LAK with a full core hole on r2SCAN geometries gives an O atom (neighbours Ga at 1.79 Å (which has 4 O), Ga at 1.87 Å (5 O), Zn at 1.91 Å (4 O)) in low-density a-InGaZnO4 (ρ = 5.24 g/cm³) (quenched structure 3, no defects, broadening of 1 eV, energy axis shifted so the ZnO peak matches experiment) (remark: such values missed their lab check; a learned potential made the glass) an O K-edge absorption onset at a cross section of 0.25 Mb of 532.80 eV, a center of mass of the O K-edge XAS spectrum between 528 and 548 eV of 538.92 eV, an E_peak (O K-edge XAS, peak 1 of 3) of 535.4 eV, a photon energy of O K-edge absorption peak 2 of 3 of 537.8 eV and an O K-edge photoabsorption peak location (no. 3 of 3) of 542.7 eV.